Calculated properties

LaLuO3 (R-3), (10-11) surface, 9.6 Å film by PBEsol => E_vac − E_VBM 3.9 eV
ordered BiSbSe₁.₅Te₁.₅ (P2/m), two-dimensional (2D) nanosheet, 1 layer by rVV10 => electron affinity (EA) 5.1 eV
monoclinic WO₃ (P2₁/c), yttrium replacing tungsten (YW) (site 2 of 2), 1 in 8 by r2SCAN (remark: doubtful) => substitution energy E_sub 3.8 eV
FeB-type ZrGe by r2SCAN => volume 19 Å^3/atom